Computed values

formula  space group  system  theory  remark  result  measured
orthorhombic KCaBi₂O₆  Pmc2₁, No. 26  -  r2SCAN  -  computed energy gap 0.00 eV  -
BaCa(CO3)2  P21/m  -  r2SCAN  -  ΔHf -2.44 eV per atom  -
triclinic MgMo₃S₄ (010)  P1̄, No. 2  -  r2SCAN+rVV10  -  valence band maximum below the vacuum level 4.92 eV  -
orthorhombic LaTbNi₂Si₄  Amm2, No. 38  -  r2SCAN  -  ΔHf -0.71 eV per atom  -
tetragonal TlSn₂I₅  I4/mcm, No. 140  -  r2SCAN+rVV10  -  ρ 6.06 g/cm³; energy above the lowest-energy combination of other phases 4 meV per atom; cohesive energy Ec 2.64 eV per atom  density 6.05 g/cm³ (single crystal)
12R-K₂LiAlF₆  -  -  r2SCAN  -  total magnetic moment per atom 0.00 μB/atom  -
Mo2BC  Cmcm  (010) surface  PET-MAD, on structures that it relaxed and DFT didn't  on (010), nearest to C  dissociative adsorption barrier of gas-phase N₂ (MLIP, on MLIP-relaxed structures) 2.19 eV; E_ads(dissociated N₂, adjacent fragments, MLIP//MLIP) 0.46 eV  -
beta-SnWO₄  -  -  derived from HSE06, and from the study of self-trapping (r2SCAN, with the carrier's self-interaction removed)  -  computed Eg − STH level depth 2.18 eV  -